DFT results

r2SCAN+rVV10 predicts that the silver bismuth telluride AgBi3Te5 (P3m1, #156) has a density of 7.85 g/cm³, an energy above competing phases of 19 meV/atom and a cohesive energy of 2.81 eV/atom.
r2SCAN+U gives ordered Mn3Sn0.125Si0.875O4F2 (Cm, #8) a formation energy of -2.61 eV per atom.
HSE06 gives ordered Hf0.875Zr0.125O2 (P-1, #2) a calculated band gap with spin-orbit coupling of 5.59 eV.
r2SCAN predicts that ordered InAs0.5P0.5 (P-4m2, #115) has a volume of 27.1 Å³ per atom.